DFT results

We ran hybrid DFT (HSE06) on the (11-20) surface of Cs4HgP2 in #166 (6.1 Å thin film) and found that its CBM depth below vacuum is 0.98 eV.
We ran HISS on the (1 0 0) surface of SrSnS2 in #11 (8.4 Å thin film) and found that its CBM depth below vacuum is 2.95 eV.
When a two-dimensional crystal of PtSe2 in #166 (2 ML) is calculated with HSEsol (remark: doubtful: this k-mesh is coarse for a metal), the CBM depth below vacuum is 4.42 eV.
We ran DFT (PBEsol) on the (0 1 0) surface of ordered Cd0.25Zn0.75S in #31 (13.4 Å thin film) and found that its CBM depth below vacuum is 4.16 eV.
When the (0 1 0) surface of CuHgInTe3 in #8 (6.7 Å thin film) is calculated with DFT (PBEsol), the CBM depth below vacuum is 4.04 eV.
We ran sX-LDA on the (1 0 0) surface of Cd2HgS2Te in #119 (4.3 Å thin film) and found that its CBM depth below vacuum is 4.15 eV.
When the (11-20) surface of InGaAlAs3 in #156 (4.1 Å thin film) is calculated with MGGAC, the CBM depth below vacuum is 3.58 eV.
When the (110) surface of ThNiPb in F-43m (13.9 Å film) is calculated with HSEsol+SOC, the CBM depth below vacuum is 3.41 eV.
We ran DFT-LDA on a two-dimensional crystal of PdSe6I2 in #2 (4 ML) and found that its CBM depth below vacuum is 4.90 eV.
When the (0 1 0) surface of FeAsTe in #14 (12.1 Å thin film) is calculated with v2-sregTM, the CBM depth below vacuum is 4.85 eV.
We ran DFT (PBEsol) on the (001) surface of Na4InBr5 in I4/m (12.2 Å film) and found that its CBM depth below vacuum is 1.79 eV.
Experimentally, CuInS2 (chalcopyrite, I-42d) has an electron affinity of 4.04 eV. We ran hybrid DFT (HSE06) on the (0 1 0) surface of CuInS2 in #62 (9.5 Å thin film) and found that its CBM depth below vacuum is 4.42 eV.